PET-OMat-S (machine-learned potential) run on ZnIn₃Se₃S in Pm-3m finished: K0 = 50 GPa
PET-OMat-S+D3(BJ) (machine-learned potential) run on Al₇GaTe₄Se₄ in R3m finished: K0 = 27 GPa